Crystal, Space group, Functional, Remark, Highest optical phonon frequency at Γ [1/cm]
MgCo₂, Fd3̄m, EAM (force field), without LO-TO splitting, 312